First-principles data

compound, space group, system, method, remark, result
gas-phase abstraction reaction of TiF4 with SiCl3 to give TiF3 and SiCl3F, -, -, PW6B95-D3(BJ)//ωB97X-D3(BJ), the same calculation in ωB97M-V missed its lab check on activation energies, "activation enthalpy at 298 K (from separated reactants, doublet path) 28.5 kJ/mol"
clean (111) surface of copper, -, "reaction [C5H9O2]* + HfCl4 → Cl* + [C5H9O2]HfCl3* at a full inhibitor layer of pivalic acid (bound by tBuCOOH → C5H9O2* + ½ H2; 3.4 per nm²), 1.48 nm² supercell, gas pressure 10 Pa", transition-state theory on rev-vdW-DF2//r²SCAN+rVV10, "not checked against measurements; a chelated product may be lower; a product has no bond to the surface, and might desorb; from a constrained structure, not a true saddle; the product can fall back, so it assumes a further step that takes 1 s; the top may be a constrained point on the way into the layer; with estimated vibrations", "log10 of the net rate per site in s⁻¹, ignoring competing reactions (150 °C) -6.7; log10 of the net rate per site in s⁻¹, ignoring competing reactions (250 °C) -6.5; log10 of the net rate per site in s⁻¹, ignoring competing reactions (350 °C) -7.4"
rock-salt MgO, -, "native O interstitial (O(i)), lowest-energy structure taken separately for each charge", DFT-r2SCAN, not checked against measurements, transition level above valence band (0/-2) 4.14 eV; pressure coefficient of the transition level's height above the valence band (0/-2) 46 meV/GPa; pressure coefficient of the transition level's depth below the conduction band (0/-2) 15 meV/GPa
rutile polymorph of TiO2, -, "(100) film at +3% biaxial strain, space group Pnn2, the ideal rutile cell's axes, single domain at 0 K and fixed strain", DFT-PBEsol, "the same calculation in r2SCAN+rVV10 missed its lab check; the cell is polar, so this may be a frozen ferroelectric's response; undoped rutile TiO2 comes out much too soft", mean static permittivity 118; static permittivity normal to the film 104; static permittivity along a 104; static permittivity along b 165; static permittivity along c 84.5
Ti2N, "P4_2/mnm, tetragonal", "F at an interstitial site (F(i)), HF and H2 partial pressures of 1 bar each, compound formation neglected", r²SCAN+rVV10 on rescaled r²SCAN geometries, "not checked against measurements; beyond the dilute limit, so only a formal value", log10 of the solubility in F atoms per host atom (100 °C) -1.6
6-atom cobalt cluster on the (111) surface of platinum, -, "lowest-energy geometry found, no chemical reaction with the support", r²SCAN+rVV10, "this method missed its lab check; includes a change of the slab's own moment; the program warned about an electronic state; the reference is hcp Co, though this method puts fcc lower", energy per atom relative to the bulk metal 0.47 eV
neutral Ar atom interacting with a neutral Bi atom in vacuum, -, "μ < 0 if Bi is δ−, lowest-energy electronic solution found", scalar-relativistic r²SCAN, -, dipole moment (0.3 Å apart) 3.63 D; dipole moment (0.35 Å apart) 3.71 D; dipole moment (0.4 Å apart) 2.23 D; dipole moment (0.45 Å apart) -0.84 D; dipole moment (0.5 Å apart) -2.28 D; dipole moment (0.6 Å apart) -3.50 D
α-quartz GeO2, -, "oxygen divacancy (v(O)–v(O)), charge +1, spin 1/2, about C1 symmetry, nucleus: O with 2 Ge at 1.73 to 1.76 Å, 3.88 Å from the atom with the most spin", DFT-HSE06, this charge is never the stable one, isotropic ¹⁷O hyperfine coupling a -16.4 MHz; axial ¹⁷O hyperfine coupling b (A∥ = a + 2b) -7.51 MHz; quadrupole coupling eQVzz/h of ¹⁷O -7.53 MHz; field-gradient asymmetry η 0.60; net spin on the atom (in its Voronoi cell) 0.042 electrons; net s spin on the atom (in its PAW sphere) 0.002 electrons
amorphous InGaZnO4 (cooled at 270 K/ps), -, "Ga atom (bonded to 4 O; 3.64 Å from the defect) at an O vacancy holding two H (charge +2; as one H on metal and a hydroxyl; the missing O was bonded to 2 In and 2 Ga; nearest metals Ga at 1.8 Å, In at 2.0 Å, Ga at 2.4 Å, In at 2.6 Å and In at 3.7 Å)", DFT-r2SCAN, such values missed their lab check; a learned potential made the glass, quadrupole coupling C_Q of ⁷¹Ga -18.2 MHz; field-gradient asymmetry η 0.26
In2O3 (amorphous), -, "O atom (bonded to 3 In; 1.71 Å from the defect) at interstitial H (charge +1; as a hydroxyl; nearest metals In at 2.4 Å, In at 2.4 Å, In at 2.8 Å, In at 2.9 Å and In at 3.3 Å)", HSE06 on r²SCAN geometries, such values missed their lab check; a learned potential made the glass, quadrupole coupling C_Q of ¹⁷O 4.22 MHz
"amorphous multicomponent oxide with In, Ga and Zn cations in a mole ratio of 2:1:1", -, "Zn atom (neighbours O at 1.89, 1.91 and 2.06 Å; H at 1.66 Å; nearest metal In at 2.88 Å; 1.66 Å from the defect) at an O vacancy holding one H (charge -1; as H on metal; the missing O was bonded to 3 In and 1 Zn; nearest metals Ga at 1.6 Å, In at 1.7 Å, In at 2.4 Å, Zn at 3.0 Å and In at 3.6 Å)", DFT-r2SCAN, "not checked against measurements; a learned potential made the glass; metals trap two of the electrons, and in HSE06 such forms are almost never as stable as charge +1; without the cell's charged background, about 0.2 eV higher per unit of positive charge; with the core hole its sign may differ", initial-state Zn 1s binding-energy shift (relative to its element's mean in the defect-free film) 0.55 eV; initial-state Zn 1s binding-energy shift (relative to the same atom without the defect) 0.66 eV
neutral Ni atom interacting with a neutral In atom in vacuum, -, "lowest electronic state obtained, classical binary collision, repulsive part of the potential only, energy in the centre-of-mass frame", scalar-relativistic r²SCAN, not checked against measurements, momentum-transfer cross section (at 100 eV) 4.32 Å²; momentum-transfer cross section (at 300 eV) 2.73 Å²; momentum-transfer cross section (at 1000 eV) 1.47 Å²; momentum-transfer cross section (at 3000 eV) 0.792 Å²
clean Mo(110) surface after uptake of 1.2 Br atoms/nm², -, "reaction HBr(g) → Br(surface) + 1/2 H2(g), 0.84 nm² surface cell", r²SCAN+rVV10, this method missed its lab check, mean reaction energy (from zero up to this coverage) -2.56 eV
free-standing (100) slab of polar orthorhombic (Pca21) HfO2 with 6 cation layers, -, "P ∥ c, 4 H2O(ads) per face, 25 Å² cell", one-shot HSE06 on r²SCAN+rVV10 orbitals and geometries, not checked against measurements, energy relative to the bulk monoclinic (P21/c) phase and free H2O at 0 K -117.2 meV per cation; energy of the crystal that it was cut from relative to the bulk monoclinic (P21/c) phase 71.9 meV per cation
amorphous In-Zn oxide (In:Zn = 1:3), -, "Zn atom (bonded to 3 O and 1 H; to 4 O without the defect; 1.70 Å from the defect) at an O vacancy holding two H (charge +2; as one H on metal and a hydroxyl; the missing O was bonded to 1 In and 3 Zn; nearest metals Zn at 1.9 Å, Zn at 1.9 Å, In at 2.4 Å, Zn at 2.5 Å and Zn at 3.0 Å)", LAK on r²SCAN geometries, such values missed their lab check; a learned potential made the glass, quadrupole coupling C_Q of ⁶⁷Zn -12.3 MHz
AlMe3 adsorbed on bare β-Si3N4(10-10), -, "coverage 0.76 per nm², reacted: split into AlCH3 (on N) and 2 × CH3 (on Si), 2 Al-C bonds opened", ωB97M-V//r²SCAN+rVV10, "not checked against measurements; counts from the monomer, though the vapour can be largely dimers", reactive adsorption energy from the gas (negative if exothermic) -8.42 eV